Compound; System; Functional; Remark; Result
α-cristobalite SiO2(101) with 4.9 single silanols per nm²; etch step (*O)3SiF + CH2F2(g) → (*O)2SiF2 + *OCH2F (CH2F2 breaking the Si-O back bond), 1.63 nm² cell; RPBE//r2SCAN+rVV10; r2SCAN+rVV10 missed its lab check on barriers; "barrier height measured from the adsorbed state 2.97 eV; apparent activation barrier relative to the separated reactants 2.95 eV; reverse activation barrier, Ea,rev 1.80 eV"
(2×1) Si(100) with Cl on every dimer atom, one each; "etch step (*Ge)2(*SiCl)SiCl → the surface without it + SiCl2(g) (SiCl2 leaving, with its neighbour's Cl; Ge in place of two of the site's Si neighbours), 1.18 nm² supercell"; r2SCAN+rVV10; "this method missed its lab check on barriers; for the first to leave a perfect terrace; the saddle may be that of another motion"; "activation barrier 4.73 eV; reverse barrier from an intermediate 0.99 eV; highest overall barrier between any state and a later state, with the desorption step counted 5.24 eV"